Simulation summary

At the r2SCAN level, ZrNbGa₂Al₄ [P4mm] shows a K0 of 121 GPa.
At the r2SCAN+rVV10 level, F-43m ZnS(110) on P42/mnm TiO2(100) shows an ideal work of separation of 0.243 J m⁻², a closest atomic contact across the interface of 2.11 Å and an interface dipole Δ of 0.209 eV.
At the HSE06 + spin-orbit coupling level, an InGaAs (In content 25%)/InAlP (In content 43.75%) heterostructure (substrate: In₀.₂₅Ga₀.₇₅As(001)) shows a conduction band offset (In₀.₄₃₇₅Al₀.₅₆₂₅P relative to In₀.₂₅Ga₀.₇₅As) of 0.394 eV, a valence band offset (In₀.₂₅Ga₀.₇₅As relative to In₀.₄₃₇₅Al₀.₅₆₂₅P) of 0.696 eV, a calculated band gap of In₀.₂₅Ga₀.₇₅As of 0.883 eV and a calculated band gap of In₀.₄₃₇₅Al₀.₅₆₂₅P of 1.97 eV.
At the r2SCAN+rVV10 level, Ni₃Se₂(101̄1) [R32]/BaSnO₃(100) [Pm3̄m], lattice match 3 (remark: this method failed a lab check: work of separation) shows an ideal work of separation of 0.826 J m⁻².
At the r2SCAN+rVV10 level, TiC(100) [Fm3̄m]/AlN(101̄0) [P6₃mc] (remark: this method failed a lab check: work of separation) shows an ideal work of separation of 1.56 J m⁻².
At the r2SCAN+rVV10 level, ZrS₂(0001) [P3̄m1]/Bi₂Se₃(0001) [R3̄m] shows an ideal work of separation of 0.245 J m⁻², a closest atomic contact across the interface of 3.41 Å and an interface dipole Δ of 0.140 eV.
At the r2SCAN+rVV10 with HSE06 band edges level, P4/mbm V3B2(100) on P42/mnm GeO2(100), fit 2 (remark: this method failed a lab check: a barrier's change between two metals on one substrate) shows a Schottky barrier Φn of 0.480 eV and a Schottky barrier Φp of 3.27 eV.
According to r2SCAN+rVV10 with HSE06 band edges, the Zr(101̄0) [P6₃/mmc]/HfO₂(101̄) [P2₁/c] interface (remark: this method failed a lab check: a barrier's change between two metals on one substrate) has a Schottky barrier Φn of 0.999 eV and a Schottky barrier Φp of 4.67 eV.
At the r2SCAN+rVV10 level, TiN(100) [Fm3̄m]/SrHfO₃(010) [Pnma] shows a closest atomic contact across the interface of 2.13 Å and an interface dipole Δ of 0.337 eV.
According to r2SCAN+rVV10, the Ta(110)–baddeleyite-type HfO₂(1̄11) interface has a film–substrate separation of 1.50 Å.
At the r2SCAN with HSE06 band edges level, a MoSi₂/CdSe(0001̄) stack (remark: this method failed a lab check: a barrier's change between two contacts on one III–V crystal; this method failed a lab check: a barrier's change between two nitrides or other such compounds on Si or Ge) shows a Schottky barrier Φn of 0.173 eV and a Schottky barrier Φp of 1.24 eV.
At the r2SCAN+rVV10 with HSE06 band edges level, P-3m1 La2O3(0001) on P-3m1 Ac2O3(0001), fit 2 shows a valence band offset (La₂O₃ relative to Ac₂O₃) of -0.157 eV and a conduction band offset (La₂O₃ relative to Ac₂O₃) of 0.236 eV.
At the r2SCAN+rVV10 level, TiTe₂(0001) [P3̄m1]/Sr₃GaN₃(0001) [P6₃/m] shows a closest atomic contact across the interface of 3.34 Å and an interface dipole Δ of 1.60 eV.
According to r2SCAN+rVV10 with HSE06 band edges, Mg₃Sb₂(0001) [P3̄m1] deposited on La₂O₃(0001) [P3̄m1] has a valence band offset (Mg₃Sb₂ relative to La₂O₃) of 3.63 eV and a conduction band offset (Mg₃Sb₂ relative to La₂O₃) of -1.13 eV.
According to r2SCAN, Mg₄As₂O₉ [P3̄c1] has a volume of 9.8 Å3/atom.
At the r2SCAN+rVV10 level, Pmmn Cu3Al(021) on P6/mmm TaB2(10-11) shows an ideal work of separation of 3.00 J m⁻², a closest atomic contact across the interface of 2.13 Å and a ΔΦ (Cu₃Al relative to TaB₂) of 0.378 eV.
At the r2SCAN+rVV10 level, Au(100) [Fm3̄m]/CsPbBr₃(010) [Pnma] (remark: this method failed a lab check: work of separation) shows an ideal work of separation of 0.682 J m⁻².
At the r2SCAN+rVV10 level, TiO(201̄) [C2/m]/SrS(100) [Fm3̄m] shows a closest atomic contact across the interface of 2.67 Å and an interface dipole Δ of 0.111 eV.
According to r2SCAN+rVV10 with HSE06 band edges, the ScSb(100) [Fm3̄m]/ZnS(100) [F4̄3m] interface, lattice match 2 (remark: this method failed a lab check: a barrier's change between two metals on one substrate) has a Schottky barrier Φn of 1.73 eV and a Schottky barrier Φp of 1.68 eV.
According to HSE06 + spin-orbit coupling, a GaAsSb (Sb content 56.25%)/In₀.₅Al₀.₁₂₅Ga₀.₃₇₅As heterostructure (substrate: InP(001)) has a conduction band offset (In₀.₅Al₀.₁₂₅Ga₀.₃₇₅As relative to GaAs₀.₄₃₇₅Sb₀.₅₆₂₅) of -0.383 eV, a valence band offset (GaAs₀.₄₃₇₅Sb₀.₅₆₂₅ relative to In₀.₅Al₀.₁₂₅Ga₀.₃₇₅As) of 0.515 eV, a calculated band gap of GaAs₀.₄₃₇₅Sb₀.₅₆₂₅ of 0.693 eV and a calculated band gap of In₀.₅Al₀.₁₂₅Ga₀.₃₇₅As of 0.825 eV.
At the r2SCAN+rVV10 with HSE06 band edges level, the Pt(111) [Fm3̄m]/TeO₃(0001) [R3̄c] interface (remark: this method failed a lab check: a barrier's change between two metals on one substrate) shows a Schottky barrier Φn of 0.321 eV and a Schottky barrier Φp of 2.83 eV.
According to r2SCAN+rVV10, ZnGa₂O₄(100) [Fd3̄m]/ZnAl₂O₄(100) [Fd3̄m], lattice match 2 has an ideal work of separation of 5.55 J m⁻², a closest atomic contact across the interface of 1.90 Å and an interface dipole Δ of -0.387 eV.
According to r2SCAN+rVV10 with HSE06 band edges, monolayer Mo₀.₂₅W₀.₇₅Se₂ stacked on monolayer WS₂ (remark: this method failed a lab check: barrier for holes) has a valence band offset (WS₂ relative to Mo₀.₂₅W₀.₇₅Se₂) of -0.494 eV.
At the r2SCAN+rVV10 level, Ba₂CdSiF₂ [P6₃/mmc] shows a volume of 24.6 Å3/atom.